Simulation summary

r2SCAN run on stannite-type MgCu2SnSe4 finished: lattice parameter a = 5.797 Å, unit-cell parameter c = 11.43 Å [experiment: a = 5.721, c = 11.435 Å (tetragonal)]
r2SCAN run on gamma-Nb4N3 (I4/mmm), C substituting for N (site 2 of 2), 1 in 15 finished: lattice parameter a = 4.399 Å, unit-cell parameter c = 8.639 Å, mean dopant–neighbour distance over the 6 closest atoms = 2.168 Å, atomic volume change ΔΩ/Ω0 = 0.404 %
r2SCAN run on rhombohedral Zr3Ag3S8 (R-3m) finished: lattice parameter a = 7.586 Å, unit-cell parameter c = 18.81 Å
r2SCAN run on rhombohedral La4Ti3O12 (R-3), Fe-for-Ti substitution (FeTi) (site 2 of 2), 1/6 substitution finished: lattice parameter a = 5.545 Å, unit-cell parameter c = 26.22 Å, mean dopant–neighbour distance over the 6 closest atoms = 1.960 Å, atomic volume change ΔΩ/Ω0 = -0.597 %
r2SCAN run on tetragonal tin disulfide (I41/amd), Se-for-Sn substitution (SeSn), 1/8 substitution finished: lattice parameter a = 7.358 Å, unit-cell parameter c = 10.38 Å, mean dopant–neighbour distance over the 6 closest atoms = 2.546 Å, atomic volume change ΔΩ/Ω0 = -1.109 %
r2SCAN run on monoclinic ordered In0.375Ga0.625P (Cm) finished: lattice parameter a = 6.881 Å, unit cell dimension b = 3.972 Å, unit-cell parameter c = 26.18 Å
r2SCAN run on Cu2Sb-type manganese aluminum germanide, Bi-for-Ge substitution (BiGe), 1/8 substitution finished: lattice parameter a = 3.932 Å, unit-cell parameter c = 6.037 Å, mean dopant–neighbour distance over the 9 closest atoms = 2.816 Å, atomic volume change ΔΩ/Ω0 = 4.881 %
r2SCAN run on monoclinic YPSe (Cm) finished: lattice parameter a = 5.413 Å, unit cell dimension b = 17.51 Å, unit-cell parameter c = 3.746 Å
r2SCAN run on tetragonal Ca3Ni4Si4N3 (I4/mmm), Al-for-Si substitution (AlSi) (site 1 of 2), 12.5% Al-doped finished: lattice parameter a = 3.622 Å, unit-cell parameter c = 29.72 Å, avg. dopant–NN distance = 1.784 Å, atomic volume change ΔΩ/Ω0 = 0.946 %
HSE06 run on CuInW2O8 (P2) finished: lattice parameter a = 4.865 Å, unit cell dimension b = 5.859 Å, unit-cell parameter c = 4.981 Å
r2SCAN run on monoclinic CaH2PbO2Br2 (Cm), F-for-O substitution (FO) (3-fold site), 1/8 substitution finished: lattice parameter a = 12.05 Å, unit cell dimension b = 3.937 Å, unit-cell parameter c = 7.282 Å, avg. dopant–NN distance = 1.000 Å, atomic volume change ΔΩ/Ω0 = 2.874 %
r2SCAN run on orthorhombic ordered Ga0.375Al0.625As (Pmm2), Ge-for-Ga substitution (GeGa) (site 2 of 2), 1/6 substitution finished: lattice parameter a = 4.034 Å, unit cell dimension b = 8.043 Å, unit-cell parameter c = 11.35 Å, mean dopant–neighbour distance over the 4 closest atoms = 2.522 Å, atomic volume change ΔΩ/Ω0 = 0.779 %
r2SCAN run on C11b Cr2Al (I4/mmm) finished: lattice parameter a = 2.929 Å, unit-cell parameter c = 8.637 Å [experiment: a = 3.004, c = 8.637 Å (tetragonal)]
r2SCAN run on TiMoAl4 (I-4m2) finished: lattice parameter a = 3.905 Å, unit-cell parameter c = 24.05 Å
r2SCAN run on alpha-nickel molybdate, Fe-for-Ni substitution (FeNi) (site 2 of 2), 1/4 substitution finished: lattice parameter a = 9.587 Å, unit cell dimension b = 8.760 Å, unit-cell parameter c = 7.664 Å, mean dopant–neighbour distance over the 6 closest atoms = 2.053 Å, atomic volume change ΔΩ/Ω0 = 0.825 %
r2SCAN run on HfGa2-type TiAl2, Pd-for-Al substitution (PdAl) (next to 8 Al and 4 Ti), 1/16 substitution finished: lattice parameter a = 3.937 Å, unit-cell parameter c = 24.21 Å, mean dopant–neighbour distance over the 12 closest atoms = 2.796 Å, atomic volume change ΔΩ/Ω0 = -0.435 %